Calculated properties

Compound, Case, Functional, Result
bare (0001) surface of α-Al2O3, "surface Al atom (bonded to 3 O, and to O of the adsorbate; 0.4 Å above the adsorbate-free surface's top heavy atom) beside adsorbed atomic O, adsorbed at a surface density of 0.73 × 10¹⁴ per cm²", r2SCAN on r2SCAN+rVV10 geometries, "Bader charge of Al (ground state) 2.46 e; Bader charge of Al (with the core hole, counting its charge) 2.92 e"
aluminum nitride, "O at the N position paired with Si at the Al position, net charge 0 e", DFT-r2SCAN, Bader charge of Al (one atom 2.9 Å from the defect's centre) 2.40 e; Bader charge of Al (one atom 3.3 Å from the defect's centre) 2.40 e; Bader charge of N (mean over 2 atoms 3.5 Å from the defect's centre) -2.39 e; Bader charge of N (one atom 3.6 Å from the defect's centre) -2.38 e; Bader charge of N (one atom 3.7 Å from the defect's centre) -2.38 e; Bader charge of Al (mean over 3 atoms 4.1 Å from the defect's centre) 2.40 e